- InGaSSe (#187): PBE+D3(BJ) cell parameter a 3.803 Å, unit cell dimension c 16.16 Å, mass density 4.849 g/cm³, ⟨d_NN⟩ 2.509 Å, minimum distance from S to its nearest neighbors 2.407 Å, maximum distance from S to its first-shell neighbors 2.407 Å
- La2BiAl3O9 (#164): WC (remark: doubtful) effective mass of electrons 0.44 mₑ
- HfPdTe4 (P-3m1): rev-vdW-DF2 formation energy from the elements -0.54 eV per atom
- MoSeTe, sheet: GGA-PBEsol EA 3.68 eV
- gamma′-TaCo3, +0.75% biaxial strain in the (110) plane: EAM (force field) E(ε) − E(0) 1.611 meV per atom, ⟨σ_∥⟩ (tension positive) 2.778 GPa
- CaHg2SnO5 (#156): r2SCAN+D3(BJ) formation energy from the elements -1.20 eV per atom
- NbTi2SnO8 (#44): WC maximum local spin moment 0.000 μ_B
- Mg6WTeO12 (#148): r²SCAN (remark: doubtful) effective mass of electrons 3.50 mₑ
- Mo2N (#162): GGA-PBEsol mass density 9.543 g/cm³, ⟨d_NN⟩ 2.057 Å, cell parameter a 5.098 Å, unit cell dimension c 4.776 Å, avg. NN distance at the Mo site (3 neighbors) 2.075 Å; vs experimental value: Mo2N (cubic, Fm-3m): density 9.46 g/cm³ (298 K)
- HfSi2 (P6422): GGA-PBE mass density 8.001 g/cm³, ⟨d_NN⟩ 2.682 Å, cell parameter a 4.958 Å, unit cell dimension c 6.862 Å, avg. NN distance at the Hf site (10 neighbors) 2.804 Å; vs experimental value: HfSi2 (C49, Cmcm): density 8030 kg/m³
- NaCl-type CeO: MACE-MPA-0 (machine-learned potential) shear modulus (VRH average) 69.41 GPa, VRH Young's modulus 184.9 GPa, elastic modulus C11 309.8 GPa, elastic modulus C12 119.8 GPa, elastic modulus C44 56.15 GPa, ν_VRH 0.332
- SnSe2 (#205): PBE+D3(BJ) formation energy from the elements -0.17 eV per atom; vs experimental value: SnSe2 (P-3m1): formation enthalpy -124.7 kJ/mol (298 K)